compound, symmetry, method, result
K2MgHgI6, P1, r2SCAN+rVV10, average K Bader charge 0.85 e; average Mg Bader charge 1.65 e; average Hg Bader charge 0.42 e; average I Bader charge -0.63 e
CuYb2Ge4O12, "P-1, No. 2", r2SCAN+U, average Yb Bader charge 2.24 e; average Cu Bader charge 1.29 e; average Ge Bader charge 2.49 e; average O Bader charge -1.31 e
AlZn2NiLa, "Imm2, No. 44", r²SCAN, average La Bader charge 1.48 e; average Ni Bader charge -1.36 e; average Zn Bader charge -0.52 e; average Al Bader charge 0.91 e
NiSnP, P21/c, r²SCAN, average Ni Bader charge -0.17 e; average Sn Bader charge 0.66 e; average P Bader charge -0.49 e
Tm2NdK3S6, "C2/m, No. 12", r2SCAN+rVV10, average K Bader charge 0.80 e; average Nd Bader charge 1.96 e; average Tm Bader charge 1.99 e; average S Bader charge -1.39 e
AuPtSr5, "P21/m, No. 11", r²SCAN, average Sr Bader charge 0.95 e; average Pt Bader charge -2.50 e; average Au Bader charge -2.26 e
Mo2NbTa, "Fm-3m, No. 225", r²SCAN, average Ta Bader charge 0.47 e; average Nb Bader charge 0.65 e; average Mo Bader charge -0.56 e
CoPt2O6, P-31m, r2SCAN+U, average Co Bader charge 1.56 e; average Pt Bader charge 1.77 e; average O Bader charge -0.85 e
K2B4O5(OH)4·H2O, "P-1, No. 2", r²SCAN, average K Bader charge 0.89 e; average H Bader charge 0.62 e; average B Bader charge 2.42 e; average O Bader charge -1.52 e
RhVAs, "Pnma, No. 62", r²SCAN, average V Bader charge 1.15 e; average Rh Bader charge -0.58 e; average As Bader charge -0.57 e
SrRbBrCl2, "P4/mbm, No. 127", r2SCAN+rVV10, average Rb Bader charge 0.89 e; average Sr Bader charge 1.60 e; average Br Bader charge -0.82 e; average Cl Bader charge -0.83 e
ZnPd3Ba2Ge4, "P-4m2, No. 115", r²SCAN, average Ba Bader charge 1.26 e; average Pd Bader charge -0.66 e; average Zn Bader charge 0.13 e; average Ge Bader charge -0.17 e